Calculated properties

A neutral Co interstitial in CoSe (P-3m1) (36-atom cell) was studied in r²SCAN+rVV10 (remark: doubtful: the result may have an error that comes from the set-up or the analysis), where its maximum displacement of a host atom from its unrelaxed position equals 2.177 angstrom.

Within r²SCAN+rVV10, the (001) surface of ZnVO3 (P-1) (5.0 Å film) is found to have a VBM depth below vacuum of 5.19 eV.

Within HSE06, Fr₄AuBr₃ (No. 65) is found to have a theoretical largest gap near EF of 3.605 eV and a theoretical energy of the lowest unoccupied state relative to the highest occupied state of 3.605 eV.

Within HSE06, the (100) surface of Cs2PbCl2At2 (I4/mmm) (8.5 Å film) is found to have an electron affinity (EA) of 2.48 eV.

Within LDA, a Ga_Se center (site 2 of 2) in γ-InSe (No. 160) (1 in 14) (remark: doubtful: it includes the strain energy of another functional's geometry) is found to have an energy of substitution of 2.82 eV.

A neutral Sn_Ge center (site 8 of 9) in Sn₇Ge₉ (No. 1) (32-atom cell) was studied in PBEsol, where its theoretical energy of the lowest unoccupied state relative to the highest occupied state equals 0.000 eV.

Y substituting for Sr (next to 10 Ca and 2 Sr) in Sr3Ca5 (Cmmm) (16.7% Y) was studied in HSE06, where its N(E) within ~0.4 eV of EF equals 0.953 states/eV per atom.

Within PET-OMAD-S (machine-learned potential), Sc2HfZr3Al6 (Imm2) is found to have a K0 of 92 GPa.

a MgCoAs(010) slab (No. 62) (3.9 Å film) was studied in PBEsol+DMFT, where its maximum PM-phase persistent d-shell moment equals 0.320 μB, its maximum equal-time d-shell moment equals 1.382 μB and its quasiparticle mass enhancement factor m*/mb equals 1.471.

Bi₄S₅Se (No. 12) was studied in PBEsol (remark: without LO-TO splitting), where its highest phonon wavenumber at q = 0 (without LO–TO splitting) equals 270 cm-1.

Sc₂Rh₄ZnSn (No. 166) was studied in optPBE-vdW, where its N(E) within ~0.2 eV of EF equals 0.217 states/eV per atom.

Ga₅Al₂As₆Sb (No. 8) was studied in HSE12, where its theoretical largest gap near EF equals 0.907 eV and its theoretical energy of the lowest unoccupied state relative to the highest occupied state equals 0.907 eV.

A neutral P_Al center (site 2 of 7) in Al₇P₅As₂ (No. 8) (42-atom cell) was studied in r2SCAN, where its total magnetization of the cell equals 0.000 μB and its maximum spin magnetic moment on a single atom equals 0.000 μB.

Within r2SCAN, La₂RuIr₃ (No. 194) is found to have a mean atomic volume of 19.0 A^3/atom.

Fe6GaGe (P-6m2) was studied in vdW-DF-cx, where its N(E) within ~0.4 eV of EF equals 0.773 states/eV per atom, its spin polarization near EF equals -21.52 % and its maximum spin magnetic moment on a single atom equals 2.199 μB.

In6AlP3As4 (Cm) was studied in r2SCAN, where its N(E) within ~0.4 eV of EF equals 0.408 states/eV per atom.